First-principles data

compound; symmetry; case; method; remark; calculated band-gap energy [eV]; measured
LaAlO₃ (LAO); No. 74; -; PBE0@PBE; -; 6.29; LaAlO3 (perovskite): band gap = 5.6 eV (d-state bandgap)
AlAsGaSb; No. 160; -; SCAN; -; 0.71; -
calcite-type AlBO3; R-3c; +3% biaxial strain in the (0001) plane; GW (G₀W₀@PBE); -; 8.26; -
anatase-type tin dioxide; -; -; B3LYP; -; 3.49; SnO2 (rutile, P42/mnm): band gap = 3.5 eV
GeSb₂Se₂Te₂; -; two-dimensional crystal; HSE06@PBE; -; 0.95; -
WP (tungsten phosphide); No. 225; -; DFT (r2SCAN); -; 0.00; WP (B31, Pnma): band gap = 0 eV (a metal, no gap)
AuCl; P63/mmc; -; hybrid DFT (HSE06); -; 0.81; -
HfWO5; Pm; -; DFT-PBE; -; 0.73; -
Li₄O₁₀Si₂TiZr; No. 99; +2.4% biaxial strain parallel to (001), zero out-of-plane strain; hybrid DFT (HSE06); -; 4.96; -
rock-salt tin monophosphide; No. 225; -; WC; -; 0.00; -
SnGe5Se6; Pm; -; hybrid DFT (HSE06); doubtful: the step to a band edge, which was taken from another method's bands, may not hold here; 0.41; -
α-quartz SiO2; P3221; -; DFT-PBEsol; -; 5.66; band gap = 9.0 eV (quartz, approximate)
dolomite-type BaB2TiO6; R-3; -; GW (G₀W₀@PBE); -; 4.65; -
Ba₂O₆SnTi; No. 123; -; LAK; -; 2.41; -
graphite (carbon); No. 194; (0001) plane strained biaxially by +2%; DFT (LDA); -; 0.00; unstrained C (graphite, P63/mmc): band gap = 0.0 eV (0 K)
AsIn₂P; No. 115; under an applied pressure of 0.5 GPa; DFT-PBE; -; 0.00; -